First-principles data

| compound | case | theory | remark | result |
|---|---|---|---|---|
| isolated system of one neutral rhodium atom and one neutral barium atom | lowest state found, E(AB) − E(A) − E(B) | scalar-relativistic ωB97M-V | not checked against measurements | interaction energy (0.8 Å apart) 680.7 eV; interaction energy (0.9 Å apart) 429.8 eV; interaction energy (1 Å apart) 267.6 eV; interaction energy (1.1 Å apart) 165.3 eV; interaction energy (1.2 Å apart) 101.6 eV; interaction energy (1.3 Å apart) 62.04 eV |
| isolated system of one neutral selenium atom and one neutral osmium atom | lowest state found, E(AB) − E(A) − E(B) | scalar-relativistic PBE0 | not checked against measurements; lacks spin-orbit coupling, which matters here | interaction energy (1.8 Å apart) -0.080 eV; interaction energy (2 Å apart) -3.083 eV |
| isolated system of one neutral oxygen atom and one neutral potassium atom | lowest state found, E(AB) − E(A) − E(B) | scalar-relativistic MP2 | not checked against measurements | interaction energy (0.35 Å apart) 998.1 eV; interaction energy (0.4 Å apart) 726.8 eV; interaction energy (0.45 Å apart) 547.3 eV; interaction energy (0.5 Å apart) 418.0 eV; interaction energy (0.6 Å apart) 237.6 eV; interaction energy (0.7 Å apart) 132.6 eV |
| an isolated pair of neutral C and Bi atoms | lowest electronic state found, relative to the separate atoms | scalar-relativistic ωB97M-V | not checked against measurements | interaction energy (0.5 Å apart) 830.7 eV; interaction energy (0.6 Å apart) 471.8 eV; interaction energy (0.7 Å apart) 278.0 eV |
| isolated system of one neutral strontium atom and one neutral mercury atom | lowest state found, E(AB) − E(A) − E(B) | scalar-relativistic MP2 | not checked against measurements | interaction energy (0.45 Å apart) 5002.7 eV; interaction energy (0.5 Å apart) 3556.2 eV; interaction energy (0.6 Å apart) 1930.6 eV; interaction energy (0.7 Å apart) 1132.4 eV; interaction energy (0.8 Å apart) 686.7 eV; interaction energy (0.9 Å apart) 422.1 eV |
| isolated system of one neutral ruthenium atom and one neutral iridium atom | lowest state found, E(AB) − E(A) − E(B) | scalar-relativistic LDA | not checked against measurements | interaction energy (0.4 Å apart) 7653.1 eV; interaction energy (0.45 Å apart) 5306.3 eV; interaction energy (0.5 Å apart) 3757.2 eV; interaction energy (0.6 Å apart) 2031.6 eV; interaction energy (0.7 Å apart) 1164.5 eV; interaction energy (0.8 Å apart) 676.4 eV |
| isolated system of one neutral boron atom and one neutral aluminum atom | lowest state found, E(AB) − E(A) − E(B) | scalar-relativistic CCSD(T) | not checked against measurements | interaction energy (0.3 Å apart) 748.0 eV; interaction energy (0.35 Å apart) 533.4 eV; interaction energy (0.4 Å apart) 385.4 eV; interaction energy (0.45 Å apart) 282.3 eV; interaction energy (0.5 Å apart) 210.1 eV; interaction energy (0.6 Å apart) 122.2 eV |
| isolated system of one neutral boron atom and one neutral calcium atom | lowest state found, E(AB) − E(A) − E(B) | scalar-relativistic ωB97M-V | not checked against measurements | interaction energy (0.1 Å apart) 7535.4 eV; interaction energy (0.125 Å apart) 5308.8 eV; interaction energy (0.15 Å apart) 3938.7 eV; interaction energy (0.2 Å apart) 2375.2 eV; interaction energy (0.25 Å apart) 1523.7 eV; interaction energy (0.3 Å apart) 1016.8 eV |
| isolated system of one neutral magnesium atom and one neutral tellurium atom | lowest state found, E(AB) − E(A) − E(B) | scalar-relativistic PBE0 | not checked against measurements; the basis may hold a barely bound electron too tightly | interaction energy (0.4 Å apart) 2231.4 eV |
| isolated system of one neutral niobium atom and one neutral rhenium atom | lowest state found, E(AB) − E(A) − E(B) | scalar-relativistic MP2 | not checked against measurements; less sure, as one determinant describes the pair poorly | interaction energy (0.9 Å apart) 364.7 eV; interaction energy (1 Å apart) 215.3 eV |
| an isolated pair of neutral He and Cs atoms | lowest electronic state found, relative to the separate atoms | scalar-relativistic MP2 | not checked against measurements | interaction energy (2.6 Å apart) 0.253 eV; interaction energy (2.8 Å apart) 0.168 eV; interaction energy (3 Å apart) 0.121 eV; interaction energy (3.25 Å apart) 0.087 eV; interaction energy (3.5 Å apart) 0.064 eV |
| isolated system of one neutral iodine atom and one neutral thallium atom | lowest state found, E(AB) − E(A) − E(B) | scalar-relativistic CCSD(T) | not checked against measurements; lacks spin-orbit coupling, which matters here | interaction energy (2 Å apart) 3.879 eV; interaction energy (2.2 Å apart) -0.307 eV; interaction energy (2.4 Å apart) -2.303 eV |